A surface Al atom (bonded to 6 O; 5.5 Å below the adsorbate-free surface's top heavy atom) beside reacted XeF2 (split into Xe (with no bond to the surface) and 2 × F (on Al)) on non-crystalline Al2O3 carrying 7.2 fluorine atoms per nm² of surface (coverage = 0.90/nm2) was studied in r2SCAN ΔSCF on r2SCAN+rVV10 geometries (remark: its lab check passed, but had no case like this; one small patch, and a learned potential made the glass; the surface is metastable, as it has a lower form; other products may be lower), where its Al 2p3/2 binding energy shift relative to the substrate peak equals -0.29 eV, its initial-state contribution to the substrate-referenced aluminum 2p3/2 binding-energy shift equals -0.14 eV and its final-state (screening) contribution to the Al 2p3/2 binding energy shift from the substrate line equals -0.15 eV.